Calculated properties

DFT (r2SCAN) run on Ruddlesden-Popper SrLa2Al2O7 (I4/mmm) finished: specific heat at constant volume at 298 K = 0.437 J/g·K
r²SCAN and HSE06 run on ZnMnCr4Se8 (F-43m) finished: elastic stiffness C11 = 109 GPa, elastic stiffness C12 = 60.4 GPa, elastic stiffness C44 = 40.3 GPa
DFT (r2SCAN) run on In3S6Y (P21/m), at 300 K finished: median vg (heat carriers, highest-κ direction) = 1.6 km s⁻¹, median lifetime of heat-carrying phonons along the direction of highest thermal conductivity = 5.0 ps
r²SCAN + spin-orbit coupling run on InAlAs2 (R3m) finished: Seebeck coefficient S of the undoped material at 600 K = -586 μV K⁻¹, Seebeck coefficient S of the undoped material at 900 K = -394 μV K⁻¹
DFT (r2SCAN) run on Li3N4Sr2Ta (Pnnm) finished: Li root mean square displacement (1D RMSD) at 0 K = 0.082 Å, Sr root mean square displacement (1D RMSD) at 0 K = 0.042 Å, Ta root mean square displacement (1D RMSD) at 0 K = 0.028 Å, N root mean square displacement (1D RMSD) at 0 K = 0.060 Å
r²SCAN+rVV10 and r²SCAN run on BaGe2La2S8 (Cc) (remark: signs depend on the cell's orientation) finished: piezo coefficient d31 = -5.3 pC/N, piezo coefficient d32 = 4.6 pC/N, piezo coefficient d33 = -0.8 pC/N, piezo coefficient d35 = 14.1 pC/N
r²SCAN+U run on CoO6Sb2 (P42/mnm) finished: Co root mean square displacement (1D RMSD) at 0 K = 0.038 Å, Sb root mean square displacement (1D RMSD) at 0 K = 0.028 Å, O root mean square displacement (1D RMSD) at 0 K = 0.053 Å
DFT (r2SCAN) run on fluorite-type PtSn2 (Fm-3m), inner-shell 3d electrons of Sn atoms, reference: white tin, in space group 141 finished: electron binding energy with the Fermi level taken as zero = 485.29 eV, BE shift = 0.39 eV, initial-state contribution to the core-level shift = 0.33 eV, core-level shift due to final-state effects = 0.06 eV
DFT (r2SCAN) run on BaF4Pd (I4/mcm), at 300 K finished: size of cubic forces relative to harmonic forces in per cent for classical thermal motion = 22, percent of heat-carrying phonon scattering due to four-phonon processes = 21, Wigner coherence term as a percentage of total κL = 10
r²SCAN+U run on Ca2Mo3O8 (P-1), at 300 K finished: lattice thermal conductivity = 7.7 W/m·K, lattice thermal conductivity κl in the absence of isotopic disorder = 7.8 W/m·K, lattice thermal conductivity including grain-boundary scattering (100 nm grains) = 5.0 W/m·K, phonon thermal diffusivity = 3.2 mm²/s, CV = 2.39 MJ/(m³ K), heat-capacity-weighted anharmonic linewidth-to-frequency ratio in percent = 1.6
r²SCAN+U run on MnTiO3 (Pnma) (remark: has imaginary modes) finished: most negative phonon frequency = -72 cm⁻¹, phonon cutoff frequency = 775 cm⁻¹
DFT (r2SCAN) run on O5TeZr (C2/c) finished: electron Fröhlich parameter αe = 1.82, polaronic binding energy of a conduction electron = 141 meV, effective mass of the electron polaron = 0.76 m0, Frohlich coupling strength for holes = 3.52, binding energy of the hole polaron = 281 meV, polaron-renormalised hole mass = 4.7 m0
r²SCAN + spin-orbit coupling run on Cu3O19Ta7 (P63/m), conduction electrons finished: thermoelectric power at 300 K and a carrier density of 1e+18 cm⁻³ = -572 μV K⁻¹, thermoelectric power at 300 K and a carrier density of 1e+19 cm⁻³ = -376 μV K⁻¹, thermoelectric power at 300 K and a carrier density of 1e+20 cm⁻³ = -190 μV K⁻¹, thermoelectric power at 300 K and a carrier density of 1e+21 cm⁻³ = -31 μV K⁻¹
DFT (r2SCAN) run on HO5PZn2 (P-1) finished: one-dimensional root-mean-square displacement of zinc at 0 K = 4.5 pm, one-dimensional root-mean-square displacement of zinc at 300 K = 9.6 pm
r²SCAN+rVV10 run on SeTe (P1), at 300 K finished: frequency at 50% cumulative lattice thermal conductivity = 30 cm⁻¹, frequency at 90% cumulative lattice thermal conductivity = 54 cm⁻¹
HSE06 + spin-orbit coupling run on Bi2F8Sr (C2/m), conduction electrons finished: thermoelectric power at 900 K and a carrier density of 1e+18 cm⁻³ = -808 μV K⁻¹, thermoelectric power at 900 K and a carrier density of 1e+19 cm⁻³ = -610 μV K⁻¹, thermoelectric power at 900 K and a carrier density of 1e+20 cm⁻³ = -411 μV K⁻¹, thermoelectric power at 900 K and a carrier density of 1e+21 cm⁻³ = -211 μV K⁻¹